Relaxed structures from a DFT study of the reaction Ga-O-H* + AlMe3 → Ga-O-AlMe2* + CH4 (next cycle's ligand exchange; following O-H* + GaMe3 → O-GaMe2* + CH4 and then O-GaMe2* + H2O → O-GaMe(OH)* + CH4 and then O-GaMe(OH)* + H2O → O-Ga(OH)2* + CH4; the grafted Ga is bonded to one O and one OH of the surface) on α-cristobalite SiO2(101) with 4.9 single silanols per nm²

They can include metastable forms, forms that only their symmetry keeps from distorting, and reference structures, such as a clean host or a free molecule. Many lattices were held, and may come from another functional. Learned potentials proposed many of the starting structures, and made any amorphous part.

A slab (1 Al, 3 C, 1 Ga, 26 H, 66 O and 32 Si atoms), relaxed in r2SCAN+rVV10 with the first 40 atoms held:
129
Lattice="12.8567 0 0 -2.0524 12.6918 0 0 0 27.5" pbc="T T F"
H 7.08 2.814 6
H 3.353 5.987 6
H -0.375 9.16 6
H 8.755 12.333 6
H 1.73 0.184 6.474
H 10.859 3.357 6.474
H 7.132 6.53 6.474
H 3.405 9.703 6.474
O 5.86 1.102 7.332
O 2.133 4.275 7.332
O 11.262 7.448 7.332
O 7.535 10.621 7.332
Si 6.589 2.542 7.355
Si 2.862 5.715 7.355
Si -0.866 8.888 7.355
Si 8.264 12.061 7.355
Si 2.254 0.294 7.843
O 9.266 0.518 7.774
Si 11.383 3.467 7.843
O 5.539 3.691 7.774
Si 7.656 6.64 7.843
O 1.812 6.864 7.774
Si 3.929 9.813 7.843
O 10.942 10.037 7.774
O 0 2.816 7.898
O 9.129 5.989 7.898
O 5.402 9.162 7.898
O 1.675 12.335 7.898
Si 5.232 0.017 8.345
O 2.383 1.84 8.29
Si 1.505 3.19 8.345
O 11.512 5.013 8.29
Si 10.634 6.363 8.345
O 7.785 8.186 8.29
Si 6.907 9.536 8.345
O 4.058 11.358 8.29
O 7.806 2.577 8.414
O 4.078 5.75 8.414
O 0.351 8.923 8.414
O 9.48 12.096 8.414
Si 1.645 8.063 8.848
Si 9.109 1.721 8.853
O 10.41 2.676 8.868
Si 5.377 4.894 8.856
O 6.681 5.847 8.867
O 2.953 9.016 8.868
Si 10.782 11.237 8.852
O -0.773 12.195 8.866
O 5.235 0.662 9.828
O 1.539 3.841 9.816
O 10.662 7.007 9.822
O 6.93 10.155 9.84
O 1.402 7.464 10.326
O 10.591 10.659 10.346
O 8.941 1.151 10.363
O 5.184 4.332 10.361
O 0.117 2.146 11.224
O 9.221 5.334 11.234
O 1.778 11.653 11.248
Si 4.565 0.4 11.271
Si 0.879 3.576 11.258
Si 10.006 6.754 11.269
O 5.487 8.49 11.269
Si 6.309 9.882 11.302
O -0.162 4.763 11.594
O 8.987 7.954 11.616
O 3.56 1.591 11.668
O 5.294 11.103 11.659
Si 1.93 7.642 11.843
Si 9.451 1.372 11.887
Si 5.669 4.516 11.897
Si -1.751 10.857 11.871
O 3.397 6.984 11.986
O 7.149 3.907 12.106
O -0.288 10.211 12.076
O 10.915 0.759 12.15
O 2.086 9.201 12.228
O -1.615 12.422 12.246
O 9.535 2.931 12.281
O 5.773 6.072 12.331
O 5.765 0.411 12.376
Si 12.476 1.113 12.377
O 2.041 3.616 12.377
Si 8.686 4.305 12.371
O 11.171 6.76 12.389
Si 4.904 7.436 12.359
O 7.467 9.902 12.424
Si 1.256 10.586 12.369
Si -0.377 5.882 12.748
Si 5.067 12.302 12.695
O 8.392 0.574 12.839
Si 3.339 2.747 12.801
O 4.644 3.705 12.849
O 0.905 6.87 12.833
Si 8.815 9.068 12.79
O 10.053 10.105 12.834
O -0.134 1.799 13.834
O 8.856 4.998 13.836
O 5.025 8.219 13.77
O 1.494 11.206 13.827
H 0.779 1.768 14.164
O 2.946 2.127 14.234
H 9.761 5.056 14.175
O -0.72 5.161 14.166
O 8.699 8.369 14.241
O 4.663 11.665 14.19
H -0.372 4.271 14.306
H 8.416 7.448 14.268
H 4.918 7.78 14.623
H 5.281 11.091 14.73
H 3.584 1.597 14.771
Ga 2.838 11.63 14.918
H 6.657 10.14 15.067
O 4.6 0.561 15.629
H 2.52 9.498 15.936
O 3.189 10.187 16.031
C 6.342 10.424 16.084
H 5.289 0.903 16.205
H 3.794 7.249 16.205
H 6.545 11.492 16.233
H 5.548 7.166 16.431
H 7.113 9.923 16.69
C 4.628 7.635 16.811
Al 4.743 9.617 16.991
H 4.477 7.189 17.801
C 4.495 10.351 18.793
H 4.448 11.447 18.807
H 3.57 9.994 19.261
H 5.314 10.07 19.465

A slab (1 Al, 3 C, 1 Ga, 26 H, 66 O and 32 Si atoms), relaxed in r2SCAN+rVV10 with the first 40 atoms held:
129
Lattice="12.8567 0 0 -2.0524 12.6918 0 0 0 27.5" pbc="T T F"
H 7.08 2.814 6
H 3.353 5.987 6
H -0.375 9.16 6
H 8.755 12.333 6
H 1.73 0.184 6.474
H 10.859 3.357 6.474
H 7.132 6.53 6.474
H 3.405 9.703 6.474
O 5.86 1.102 7.332
O 2.133 4.275 7.332
O 11.262 7.448 7.332
O 7.535 10.621 7.332
Si 6.589 2.542 7.355
Si 2.862 5.715 7.355
Si -0.866 8.888 7.355
Si 8.264 12.061 7.355
Si 2.254 0.294 7.843
O 9.266 0.518 7.774
Si 11.383 3.467 7.843
O 5.539 3.691 7.774
Si 7.656 6.64 7.843
O 1.812 6.864 7.774
Si 3.929 9.813 7.843
O 10.942 10.037 7.774
O 0 2.816 7.898
O 9.129 5.989 7.898
O 5.402 9.162 7.898
O 1.675 12.335 7.898
Si 5.232 0.017 8.345
O 2.383 1.84 8.29
Si 1.505 3.19 8.345
O 11.512 5.013 8.29
Si 10.634 6.363 8.345
O 7.785 8.186 8.29
Si 6.907 9.536 8.345
O 4.058 11.358 8.29
O 7.806 2.577 8.414
O 4.078 5.75 8.414
O 0.351 8.923 8.414
O 9.48 12.096 8.414
Si 1.646 8.064 8.849
Si 9.11 1.722 8.853
O 10.409 2.679 8.867
Si 5.377 4.892 8.853
O 6.678 5.853 8.868
O 2.958 9.012 8.869
Si 10.781 11.238 8.852
O -0.774 12.193 8.867
O 5.246 0.708 9.802
O 1.548 3.836 9.822
O 10.686 7.018 9.814
O 6.877 10.094 9.869
O 1.418 7.464 10.33
O 10.562 10.664 10.343
O 8.957 1.157 10.365
O 5.194 4.322 10.357
Si 4.584 0.415 11.243
O 0.134 2.146 11.237
O 9.182 5.374 11.19
Si 10.004 6.771 11.247
O 1.849 11.645 11.161
Si 0.903 3.572 11.273
Si 6.335 9.955 11.38
O 3.538 1.574 11.647
O -0.135 4.764 11.609
O 9.002 7.988 11.576
O 5.472 8.593 11.58
O 5.362 11.204 11.709
Si 9.477 1.416 11.881
Si 5.676 4.481 11.893
Si 1.914 7.669 11.855
Si -1.722 10.85 11.851
O 3.382 7 12.034
O -0.245 10.223 11.962
O 7.168 3.909 12.115
O 10.926 0.778 12.159
O 9.592 2.988 12.225
O 2.11 9.224 12.217
O -1.611 12.411 12.244
O 5.789 0.505 12.328
Si 8.707 4.332 12.34
O 5.763 6.047 12.326
Si 1.285 10.623 12.31
Si 12.493 1.108 12.386
O 2.06 3.6 12.399
O 11.15 6.742 12.386
O 7.558 9.988 12.429
Si 4.88 7.385 12.45
Si -0.381 5.888 12.75
Si 5.075 12.417 12.731
Si 3.35 2.702 12.809
O 4.657 3.671 12.845
O 0.881 6.9 12.833
Si 8.86 9.076 12.775
O 10.137 10.06 12.847
O 8.402 0.694 12.862
O 1.479 11.33 13.716
O -0.107 1.781 13.846
O 8.914 5.036 13.799
H 9.819 5.002 14.147
O 4.951 7.793 14.079
H 0.806 1.731 14.176
O 2.983 2.072 14.241
O -0.731 5.17 14.169
H 8.729 7.354 14.189
O 8.635 8.314 14.184
O 4.673 11.829 14.222
H -0.348 4.298 14.326
H 5.082 6.988 14.609
H 3.557 1.439 14.747
H 5.308 11.242 14.696
H 6.879 10.387 14.844
Ga 2.757 11.384 14.991
O 4.429 0.314 15.708
O 3.276 9.843 15.656
Al 4.743 8.963 15.766
C 6.396 10.069 15.777
H 7.155 9.418 16.226
H 5.038 0.629 16.381
H 6.334 10.944 16.438
H 3.855 6.726 16.735
H 5.625 6.736 16.811
C 4.729 7.366 16.905
H 4.687 7.656 17.961
H 3.8 10.472 18.248
H 5.488 10.23 18.77
C 4.503 10.582 19.074
H 4.569 11.63 19.367
H 4.156 9.992 19.922

A slab (1 Al, 3 C, 1 Ga, 26 H, 66 O and 32 Si atoms), relaxed in r2SCAN+rVV10 with the first 40 atoms held:
129
Lattice="12.8567 0 0 -2.0524 12.6918 0 0 0 27.5" pbc="T T F"
H 7.08 2.814 6
H 3.353 5.987 6
H -0.375 9.16 6
H 8.755 12.333 6
H 1.73 0.184 6.474
H 10.859 3.357 6.474
H 7.132 6.53 6.474
H 3.405 9.703 6.474
O 5.86 1.102 7.332
O 2.133 4.275 7.332
O 11.262 7.448 7.332
O 7.535 10.621 7.332
Si 6.589 2.542 7.355
Si 2.862 5.715 7.355
Si -0.866 8.888 7.355
Si 8.264 12.061 7.355
Si 2.254 0.294 7.843
O 9.266 0.518 7.774
Si 11.383 3.467 7.843
O 5.539 3.691 7.774
Si 7.656 6.64 7.843
O 1.812 6.864 7.774
Si 3.929 9.813 7.843
O 10.942 10.037 7.774
O 0 2.816 7.898
O 9.129 5.989 7.898
O 5.402 9.162 7.898
O 1.675 12.335 7.898
Si 5.232 0.017 8.345
O 2.383 1.84 8.29
Si 1.505 3.19 8.345
O 11.512 5.013 8.29
Si 10.634 6.363 8.345
O 7.785 8.186 8.29
Si 6.907 9.536 8.345
O 4.058 11.358 8.29
O 7.806 2.577 8.414
O 4.078 5.75 8.414
O 0.351 8.923 8.414
O 9.48 12.096 8.414
Si 1.647 8.063 8.848
Si 9.109 1.722 8.852
O 10.409 2.677 8.866
Si 5.378 4.893 8.858
O 6.68 5.85 8.864
O 2.954 9.017 8.868
Si 10.781 11.236 8.855
O -0.774 12.194 8.865
O 5.23 0.679 9.817
O 1.535 3.837 9.82
O 10.678 7.014 9.816
O 6.901 10.152 9.842
O 1.418 7.455 10.325
O 10.584 10.655 10.348
O 8.944 1.152 10.36
O 5.197 4.335 10.365
O 0.125 2.147 11.24
O 9.197 5.356 11.203
Si 9.996 6.765 11.249
O 1.774 11.672 11.225
Si 4.557 0.422 11.259
Si 0.883 3.579 11.269
Si 6.287 9.925 11.315
O 5.476 8.526 11.353
O -0.159 4.77 11.601
O 8.983 7.977 11.572
O 3.546 1.611 11.653
O 5.288 11.153 11.672
Si 1.922 7.654 11.847
Si 9.456 1.394 11.88
Si 5.675 4.526 11.904
Si -1.754 10.843 11.875
O 3.388 7.007 12.038
O 10.912 0.769 12.149
O 7.158 3.926 12.128
O -0.282 10.215 12.065
O 9.555 2.96 12.247
O 2.093 9.218 12.2
O 5.783 6.09 12.315
Si 1.263 10.602 12.349
O -1.634 12.408 12.253
O 5.759 0.462 12.354
Si 12.475 1.109 12.387
O 2.043 3.625 12.392
Si 8.7 4.326 12.358
O 11.146 6.763 12.386
Si 4.895 7.435 12.408
O 7.471 9.954 12.413
Si -0.391 5.896 12.744
Si 5.056 12.362 12.708
O 8.388 0.628 12.841
Si 3.344 2.75 12.806
O 4.645 3.716 12.848
O 0.881 6.895 12.827
Si 8.788 9.07 12.755
O 10.062 10.062 12.839
O -0.135 1.781 13.847
O 8.93 5.03 13.812
O 1.522 11.222 13.796
O 4.905 8.071 13.916
H 0.774 1.741 14.185
O 2.962 2.114 14.235
H 9.832 4.976 14.162
O -0.752 5.188 14.166
H 8.745 7.387 14.236
O 8.48 8.313 14.158
O 4.663 11.759 14.202
H 5.764 8.159 14.348
H -0.328 4.346 14.369
H 3.563 1.556 14.782
H 5.339 11.336 14.842
Ga 2.832 11.558 14.96
H 6.951 10.006 15.165
H 3.503 9.279 15.272
H 6.872 11.708 15.637
O 4.469 0.426 15.732
O 3.417 10.041 15.87
C 6.569 10.692 15.928
H 4.981 0.636 16.52
H 7.22 10.497 16.796
Al 4.916 10.238 17.026
H 5.277 7.677 17.086
H 6.686 0.091 17.559
C 5.117 8.465 17.833
C 4.383 11.837 18.06
H 3.322 11.865 18.335
H 4.236 8.17 18.413
H 5.973 8.416 18.516
H 4.936 11.868 19.007

A slab (1 Al, 3 C, 1 Ga, 26 H, 66 O and 32 Si atoms), relaxed in r2SCAN+rVV10 with the first 40 atoms held:
129
Lattice="12.8567 0 0 -2.0524 12.6918 0 0 0 27.5" pbc="T T F"
H 7.08 2.814 6
H 3.353 5.987 6
H -0.375 9.16 6
H 8.755 12.333 6
H 1.73 0.184 6.474
H 10.859 3.357 6.474
H 7.132 6.53 6.474
H 3.405 9.703 6.474
O 5.86 1.102 7.332
O 2.133 4.275 7.332
O 11.262 7.448 7.332
O 7.535 10.621 7.332
Si 6.589 2.542 7.355
Si 2.862 5.715 7.355
Si -0.866 8.888 7.355
Si 8.264 12.061 7.355
Si 2.254 0.294 7.843
O 9.266 0.518 7.774
Si 11.383 3.467 7.843
O 5.539 3.691 7.774
Si 7.656 6.64 7.843
O 1.812 6.864 7.774
Si 3.929 9.813 7.843
O 10.942 10.037 7.774
O 0 2.816 7.898
O 9.129 5.989 7.898
O 5.402 9.162 7.898
O 1.675 12.335 7.898
Si 5.232 0.017 8.345
O 2.383 1.84 8.29
Si 1.505 3.19 8.345
O 11.512 5.013 8.29
Si 10.634 6.363 8.345
O 7.785 8.186 8.29
Si 6.907 9.536 8.345
O 4.058 11.358 8.29
O 7.806 2.577 8.414
O 4.078 5.75 8.414
O 0.351 8.923 8.414
O 9.48 12.096 8.414
Si 1.647 8.062 8.848
Si 9.109 1.722 8.852
O 10.409 2.677 8.866
Si 5.378 4.893 8.857
O 6.68 5.85 8.864
O 2.953 9.017 8.868
Si 10.782 11.237 8.856
O -0.774 12.194 8.865
O 5.227 0.675 9.819
O 1.532 3.843 9.817
O 10.678 7.016 9.815
O 6.903 10.154 9.841
O 1.419 7.449 10.322
O 8.945 1.154 10.361
O 5.197 4.333 10.363
O 10.592 10.657 10.351
O 0.116 2.159 11.239
O 9.182 5.37 11.202
Si 9.989 6.775 11.245
O 1.757 11.69 11.248
Si 4.551 0.435 11.263
Si 0.874 3.592 11.264
O 5.456 8.541 11.344
Si 6.277 9.934 11.311
O 3.549 1.634 11.645
O -0.169 4.784 11.591
O 8.98 7.994 11.558
O 5.288 11.172 11.66
Si 1.916 7.659 11.846
Si 9.452 1.405 11.881
Si 5.67 4.538 11.902
Si 11.098 10.854 11.882
O 3.381 7.012 12.05
O 7.15 3.935 12.138
O -0.289 10.228 12.095
O 10.907 0.782 12.161
O 9.549 2.973 12.241
O 2.085 9.225 12.184
O 5.781 6.105 12.297
O -1.641 12.421 12.253
O 5.753 0.472 12.359
Si 12.47 1.123 12.389
O 2.034 3.644 12.385
Si 8.693 4.338 12.358
O 11.135 6.772 12.386
Si 4.889 7.447 12.405
O 7.454 9.953 12.419
Si 1.261 10.609 12.367
Si -0.402 5.905 12.739
Si 8.779 9.077 12.75
Si 5.054 12.371 12.706
O 8.383 0.641 12.843
Si 3.335 2.77 12.8
O 4.634 3.74 12.849
O 0.869 6.905 12.825
O 10.046 10.079 12.839
O -0.133 1.8 13.847
O 8.93 5.041 13.812
O 1.543 11.199 13.822
O 4.917 8.077 13.912
O 8.486 8.304 14.147
H 0.78 1.767 14.177
O 2.946 2.13 14.224
H 9.835 4.989 14.156
O -0.761 5.189 14.157
H 8.74 7.374 14.209
O 4.677 11.758 14.198
H 5.786 8.198 14.316
H -0.345 4.34 14.35
H 3.555 1.575 14.771
H 5.377 11.342 14.846
Ga 2.859 11.602 14.956
H 6.981 9.815 15.311
H 6.984 11.575 15.323
H 3.461 9.325 15.42
O 4.478 0.487 15.689
C 6.613 10.687 15.857
O 3.435 10.133 15.956
H 5.012 0.733 16.452
H 7.23 10.715 16.772
Al 4.972 10.4 17.036
H 6.809 0.306 17.308
H 5.315 7.859 17.364
C 4.527 12.112 17.917
C 5.187 8.726 18.024
H 3.489 12.187 18.263
H 4.321 8.509 18.66
H 6.064 8.742 18.682
H 5.146 12.225 18.816

A slab (1 Al, 3 C, 1 Ga, 26 H, 66 O and 32 Si atoms), relaxed in r2SCAN+rVV10 with the first 40 atoms held:
129
Lattice="12.8567 0 0 -2.0524 12.6918 0 0 0 27.5" pbc="T T F"
H 7.08 2.814 6
H 3.353 5.987 6
H -0.375 9.16 6
H 8.755 12.333 6
H 1.73 0.184 6.474
H 10.859 3.357 6.474
H 7.132 6.53 6.474
H 3.405 9.703 6.474
O 5.86 1.102 7.332
O 2.133 4.275 7.332
O 11.262 7.448 7.332
O 7.535 10.621 7.332
Si 6.589 2.542 7.355
Si 2.862 5.715 7.355
Si -0.866 8.888 7.355
Si 8.264 12.061 7.355
Si 2.254 0.294 7.843
O 9.266 0.518 7.774
Si 11.383 3.467 7.843
O 5.539 3.691 7.774
Si 7.656 6.64 7.843
O 1.812 6.864 7.774
Si 3.929 9.813 7.843
O 10.942 10.037 7.774
O 0 2.816 7.898
O 9.129 5.989 7.898
O 5.402 9.162 7.898
O 1.675 12.335 7.898
Si 5.232 0.017 8.345
O 2.383 1.84 8.29
Si 1.505 3.19 8.345
O 11.512 5.013 8.29
Si 10.634 6.363 8.345
O 7.785 8.186 8.29
Si 6.907 9.536 8.345
O 4.058 11.358 8.29
O 7.806 2.577 8.414
O 4.078 5.75 8.414
O 0.351 8.923 8.414
O 9.48 12.096 8.414
Si 1.646 8.063 8.846
Si 9.109 1.72 8.85
O 10.408 2.678 8.866
Si 5.376 4.892 8.856
O 6.679 5.848 8.866
O 2.955 9.016 8.869
Si 10.783 11.239 8.85
O -0.773 12.196 8.865
O 5.245 0.684 9.815
O 1.551 3.847 9.815
O 10.649 6.999 9.829
O 6.906 10.143 9.846
O 8.954 1.125 10.349
O 1.407 7.463 10.324
O 10.605 10.656 10.344
O 5.177 4.323 10.356
O 0.132 2.162 11.218
O 1.837 11.64 11.211
Si 4.589 0.404 11.259
Si 0.906 3.584 11.265
O 9.231 5.361 11.303
Si 10.03 6.767 11.299
Si 6.326 9.903 11.329
O 5.539 8.492 11.386
O -0.125 4.775 11.613
O 3.557 1.567 11.669
O 9.032 7.985 11.657
O 5.302 11.111 11.698
Si 1.96 7.638 11.831
Si 9.492 1.369 11.86
Si 5.696 4.474 11.885
O 3.43 6.982 11.949
Si -1.696 10.872 11.852
O 7.173 3.848 12.043
O -0.235 10.216 12.04
O 10.95 0.737 12.118
O 9.589 2.931 12.216
O 2.142 9.197 12.211
O -1.555 12.439 12.21
O 5.811 6.032 12.322
Si 1.312 10.584 12.338
O 5.797 0.451 12.351
Si 12.505 1.111 12.359
O 2.071 3.602 12.383
Si 8.694 4.272 12.381
O 11.218 6.78 12.393
Si 4.925 7.378 12.392
O 7.521 9.971 12.412
Si 5.092 12.349 12.7
O 8.435 0.595 12.831
Si 3.361 2.72 12.807
O 4.676 3.668 12.845
Si -0.337 5.896 12.765
O 0.949 6.881 12.839
Si 8.859 9.126 12.789
O 10.116 10.14 12.843
O -0.12 1.774 13.827
O 1.561 11.217 13.783
O 8.766 4.844 13.89
O 4.889 7.982 13.916
H 0.789 1.742 14.167
O 2.969 2.099 14.241
H 9.62 5.127 14.238
O -0.667 5.196 14.192
O 8.668 8.375 14.212
O 4.7 11.776 14.218
H -0.335 4.303 14.343
H 5.635 7.754 14.482
H 3.566 1.537 14.786
H 5.361 11.295 14.783
H 8.623 8.923 15.001
H 6.682 9.811 15.012
Ga 2.854 11.539 14.966
H 3.502 9.246 15.223
O 4.479 0.396 15.75
H 6.957 11.407 15.735
O 3.431 9.998 15.836
C 6.568 10.397 15.932
H 5.008 0.619 16.522
H 7.294 9.973 16.643
Al 4.893 10.117 17.048
H 5.099 7.536 17.214
H 4.69 12.689 17.488
C 4.937 8.361 17.919
C 4.425 11.769 18.028
H 3.37 11.835 18.322
H 4.005 8.136 18.449
H 5.743 8.289 18.66
H 4.997 11.819 18.963

A slab (1 Al, 3 C, 1 Ga, 26 H, 66 O and 32 Si atoms), relaxed in r2SCAN+rVV10 with the first 40 atoms held:
129
Lattice="12.8567 0 0 -2.0524 12.6918 0 0 0 27.5" pbc="T T F"
H 7.08 2.814 6
H 3.353 5.987 6
H -0.375 9.16 6
H 8.755 12.333 6
H 1.73 0.184 6.474
H 10.859 3.357 6.474
H 7.132 6.53 6.474
H 3.405 9.703 6.474
O 5.86 1.102 7.332
O 2.133 4.275 7.332
O 11.262 7.448 7.332
O 7.535 10.621 7.332
Si 6.589 2.542 7.355
Si 2.862 5.715 7.355
Si -0.866 8.888 7.355
Si 8.264 12.061 7.355
Si 2.254 0.294 7.843
O 9.266 0.518 7.774
Si 11.383 3.467 7.843
O 5.539 3.691 7.774
Si 7.656 6.64 7.843
O 1.812 6.864 7.774
Si 3.929 9.813 7.843
O 10.942 10.037 7.774
O 0 2.816 7.898
O 9.129 5.989 7.898
O 5.402 9.162 7.898
O 1.675 12.335 7.898
Si 5.232 0.017 8.345
O 2.383 1.84 8.29
Si 1.505 3.19 8.345
O 11.512 5.013 8.29
Si 10.634 6.363 8.345
O 7.785 8.186 8.29
Si 6.907 9.536 8.345
O 4.058 11.358 8.29
O 7.806 2.577 8.414
O 4.078 5.75 8.414
O 0.351 8.923 8.414
O 9.48 12.096 8.414
Si 1.647 8.063 8.848
Si 9.109 1.722 8.852
O 10.409 2.677 8.866
Si 5.378 4.893 8.857
O 6.68 5.85 8.865
O 2.954 9.017 8.868
Si 10.781 11.237 8.855
O -0.774 12.194 8.866
O 5.23 0.679 9.817
O 1.534 3.837 9.821
O 10.678 7.014 9.817
O 6.901 10.154 9.841
O 1.42 7.455 10.325
O 10.585 10.654 10.348
O 8.944 1.151 10.359
O 5.197 4.333 10.364
O 0.12 2.152 11.244
O 9.195 5.359 11.206
Si 9.995 6.767 11.25
O 1.771 11.677 11.229
Si 4.556 0.426 11.259
Si 0.881 3.583 11.27
Si 6.286 9.927 11.314
O 5.475 8.528 11.351
O -0.159 4.776 11.602
O 8.984 7.98 11.571
O 3.546 1.616 11.652
O 5.287 11.155 11.672
Si 1.923 7.658 11.847
Si 9.456 1.395 11.88
Si 5.675 4.527 11.903
Si -1.754 10.845 11.875
O 3.389 7.01 12.044
O 7.157 3.926 12.131
O -0.283 10.217 12.07
O 10.911 0.769 12.152
O 9.555 2.961 12.245
O 2.094 9.222 12.198
O -1.634 12.41 12.249
O 5.784 6.091 12.31
O 5.758 0.465 12.354
Si 12.473 1.11 12.388
O 2.04 3.628 12.392
Si 8.699 4.326 12.359
O 11.144 6.766 12.388
Si 4.897 7.437 12.407
O 7.469 9.957 12.413
Si 1.262 10.605 12.352
Si -0.392 5.902 12.745
Si 5.055 12.364 12.708
O 8.387 0.63 12.841
Si 3.343 2.754 12.805
O 4.644 3.721 12.848
O 0.88 6.901 12.828
Si 8.787 9.073 12.754
O 10.061 10.065 12.839
O 8.929 5.025 13.815
O 1.523 11.22 13.801
O -0.136 1.778 13.85
O 4.916 8.07 13.915
H 0.776 1.741 14.184
O 2.962 2.117 14.234
H 9.832 4.972 14.163
O -0.75 5.195 14.168
H 8.753 7.396 14.242
O 8.476 8.317 14.157
O 4.661 11.763 14.202
H 5.778 8.158 14.341
H -0.317 4.36 14.378
H 3.564 1.56 14.782
H 5.337 11.34 14.842
Ga 2.833 11.567 14.961
H 6.925 10.055 15.104
H 3.489 9.287 15.3
O 4.468 0.435 15.731
H 6.881 11.731 15.667
O 3.419 10.058 15.886
C 6.571 10.705 15.911
H 4.987 0.651 16.514
H 7.238 10.449 16.751
Al 4.928 10.258 17.029
H 5.306 7.7 17.109
H 6.709 0.115 17.552
C 5.127 8.491 17.849
C 4.406 11.864 18.057
H 3.345 11.895 18.335
H 4.238 8.193 18.415
H 5.972 8.453 18.547
H 4.961 11.898 19.003

A slab (1 Al, 2 C, 1 Ga, 22 H, 66 O and 32 Si atoms), relaxed in r2SCAN+rVV10 with the first 40 atoms held:
124
Lattice="12.8567 0 0 -2.0524 12.6918 0 0 0 27.5" pbc="T T F"
H 7.08 2.814 6
H 3.353 5.987 6
H -0.375 9.16 6
H 8.755 12.333 6
H 1.73 0.184 6.474
H 10.859 3.357 6.474
H 7.132 6.53 6.474
H 3.405 9.703 6.474
O 5.86 1.102 7.332
O 2.133 4.275 7.332
O 11.262 7.448 7.332
O 7.535 10.621 7.332
Si 6.589 2.542 7.355
Si 2.862 5.715 7.355
Si -0.866 8.888 7.355
Si 8.264 12.061 7.355
Si 2.254 0.294 7.843
O 9.266 0.518 7.774
Si 11.383 3.467 7.843
O 5.539 3.691 7.774
Si 7.656 6.64 7.843
O 1.812 6.864 7.774
Si 3.929 9.813 7.843
O 10.942 10.037 7.774
O 0 2.816 7.898
O 9.129 5.989 7.898
O 5.402 9.162 7.898
O 1.675 12.335 7.898
Si 5.232 0.017 8.345
O 2.383 1.84 8.29
Si 1.505 3.19 8.345
O 11.512 5.013 8.29
Si 10.634 6.363 8.345
O 7.785 8.186 8.29
Si 6.907 9.536 8.345
O 4.058 11.358 8.29
O 7.806 2.577 8.414
O 4.078 5.75 8.414
O 0.351 8.923 8.414
O 9.48 12.096 8.414
Si 9.105 1.72 8.848
Si 5.376 4.897 8.845
O 10.408 2.675 8.868
O 6.685 5.843 8.868
Si 1.648 8.063 8.851
O 2.955 9.016 8.866
Si 10.781 11.238 8.854
O -0.775 12.197 8.864
O 5.262 0.679 9.818
O 1.567 3.806 9.839
O 10.632 6.964 9.846
O 6.95 10.151 9.836
O 8.908 1.133 10.342
O 5.143 4.347 10.343
O 1.429 7.462 10.332
O 10.598 10.668 10.352
O 0.089 2.158 11.243
O 1.835 11.611 11.17
Si 4.619 0.351 11.257
Si 0.916 3.548 11.288
Si 10.054 6.754 11.339
O 5.584 8.438 11.293
Si 6.344 9.861 11.299
O 9.29 5.33 11.42
O -0.065 4.771 11.646
O 5.29 11.05 11.64
O 3.584 1.524 11.67
O 9.04 7.957 11.697
Si 5.71 4.51 11.846
Si 1.995 7.649 11.838
Si 9.453 1.311 11.855
O 7.167 3.825 11.933
Si -1.704 10.858 11.866
O 10.919 0.672 12.032
O 3.462 6.988 11.965
O -0.237 10.213 12.025
O 2.151 9.207 12.214
O 9.547 2.86 12.29
O 5.841 6.043 12.334
Si 1.308 10.588 12.338
O -1.58 12.426 12.255
O 5.813 0.392 12.358
Si 12.452 1.079 12.354
O 2.065 3.487 12.437
Si 8.666 4.216 12.406
O 11.274 6.793 12.4
Si 4.963 7.409 12.393
O 7.506 9.932 12.417
Si 5.088 12.246 12.691
O 8.427 0.503 12.821
Si 3.436 2.708 12.754
O 4.685 3.704 12.809
Si -0.288 5.907 12.779
Si 8.852 9.113 12.826
O 1 6.88 12.854
O 10.118 10.11 12.852
O 1.546 11.288 13.746
O -0.156 1.678 13.845
O 8.7 4.801 13.919
O 5.096 8.064 13.863
H 12.424 2.582 14.043
O -0.523 5.112 14.179
O 4.727 11.59 14.172
O 3.363 2.048 14.285
H 6.675 2.331 14.281
O 8.718 8.51 14.318
H 4.378 8.521 14.354
H 2.552 1.545 14.463
H 7.974 7.926 14.496
H 5.247 10.839 14.497
H 8.175 4.301 14.561
H 11.667 5.46 14.777
Ga 2.834 11.356 15.03
H 6.153 3.771 15.182
C 6.31 2.686 15.25
O 3.444 9.676 15.431
Al 4.646 1.807 15.867
O 4.7 0.089 16.018
H 7.097 2.5 15.993
H 3.123 9.304 16.257
H 3.432 3.761 17.036
C 3.588 2.697 17.248
H 2.598 2.244 17.377
H 4.08 2.638 18.226
